First-principles data

the reaction Mo(NH2)(HI)I2* → Mo(NH2)I2* + HI* on Mo/N-terminated β-Mo2N(001) by harmonic transition-state theory on r2SCAN+rVV10//rev-vdW-DF2 (remark: the same calculation in rev-vdW-DF2 missed its lab check on barriers; close to its periodic image, so may depend on the cell's size) → log10 k_fwd (s⁻¹) at 200 °C 9.2, log10 k_fwd (s⁻¹) at 300 °C 9.9, log10 k_fwd (s⁻¹) at 400 °C 10.4
reaction Ru(dmbd)(CO)3* + O* → Ru(CH3C(CH2)C(CH2)CH2)(CO)3* + OH* on Ru(10-15), dmbd: 2,3-dimethylbutadiene by harmonic transition-state theory on optB88-vdW//rev-vdW-DF2 (remark: the same calculation in rev-vdW-DF2 missed its lab check on barriers) → base-10 logarithm of the per-site forward rate constant in s⁻¹ at 200 °C and unit coverages -3.6, base-10 logarithm of the per-site forward rate constant in s⁻¹ at 300 °C and unit coverages -0.7, base-10 logarithm of the per-site forward rate constant in s⁻¹ at 400 °C and unit coverages 1.3, log₁₀(k_−1/s⁻¹), reverse step, per site with θ = 1 for each reacting adsorbate, T = 300 °C 1.5
elementary step CH3OH* → CH3O* + H* on EtCp-covered Ir(111) (1.9 EtCp nm⁻²), 1.61 nm² cell by harmonic transition-state theory on rev-vdW-DF2 (remark: this method missed its lab check on clean surfaces' barriers) → log10 k_fwd (s⁻¹) at 200 °C 6.4, log10 k_fwd (s⁻¹) at 300 °C 7.3, log10 k_fwd (s⁻¹) at 400 °C 7.9, log₁₀(k_−1/s⁻¹), reverse step, per site with θ = 1 for each reacting adsorbate, T = 300 °C 9.4
reaction Hf(N(CH3)2)2Cp(NH)* → Hf(N(CH3)2)2CpN* + H* on Hf/N-terminated HfN(100) by harmonic transition-state theory on rev-vdW-DF2 (remark: this method missed its lab check on barriers) → log10 k_fwd (s⁻¹) at 200 °C -7.9, log10 k_fwd (s⁻¹) at 300 °C -4.2, log10 k_fwd (s⁻¹) at 400 °C -1.6, log₁₀(k_−1/s⁻¹), reverse step, per site with θ = 1 for each reacting adsorbate, T = 300 °C -1.9
MoOCl4* dissociation to MoCl4* + O* on Al/Mo(110) with 14.3 Al atoms/nm², 1.12 nm² cell by harmonic transition-state theory on RPBE//rev-vdW-DF2 (remark: it may split as it lands; the saddle has no imaginary mode on a rigid slab; may be too fast, as any rise to the separated fragments isn't counted) → log10 k_fwd (s⁻¹) at 200 °C 7.3, log10 k_fwd (s⁻¹) at 300 °C 8.2, log10 k_fwd (s⁻¹) at 400 °C 8.9
loss of the ethylcyclopentadienyl ligand from adsorbed Al(N(CH3)2)2(EtCp), giving Al(N(CH3)2)2* and EtCp*, on Al-terminated NiAl(100) by harmonic transition-state theory on optB88-vdW//rev-vdW-DF2 (remark: the same calculation in rev-vdW-DF2 missed its lab check on barriers; an adsorbate's ring lies on the surface, and has nearly left its metal; the barrier may be far too high, as the path may not begin at the reactant's lowest pose; an earlier saddle may be higher; no saddle was found on the path) → log10 k_fwd (s⁻¹) at 200 °C 10.1, log10 k_fwd (s⁻¹) at 300 °C 11.2, log10 k_fwd (s⁻¹) at 400 °C 12.1
H2O* + Br* → HBr* + OH* over the Mo/Si-terminated (110) face of tetragonal MoSi2 by harmonic transition-state theory on optB88-vdW//rev-vdW-DF2 (remark: the same calculation in rev-vdW-DF2 missed its lab check on barriers) → base-10 logarithm of the per-site forward rate constant in s⁻¹ at 200 °C and unit coverages 3.6, base-10 logarithm of the per-site forward rate constant in s⁻¹ at 300 °C and unit coverages 5.0, base-10 logarithm of the per-site forward rate constant in s⁻¹ at 400 °C and unit coverages 6.0, log₁₀(k_−1/s⁻¹), reverse step, per site with θ = 1 for each reacting adsorbate, T = 300 °C 12.7
reaction AlCpI2* → AlCpI* + I* on Al/Cu-terminated η2-CuAl(001) (axes b < c < a) by harmonic transition-state theory on RPBE//rev-vdW-DF2 (remark: an adsorbate's ring lies on the surface, and has nearly left its metal; the barrier may be too low, as DFT didn't follow the whole path) → log10 k_fwd (s⁻¹) at 200 °C 13.0, log10 k_fwd (s⁻¹) at 300 °C 13.1, log10 k_fwd (s⁻¹) at 400 °C 13.1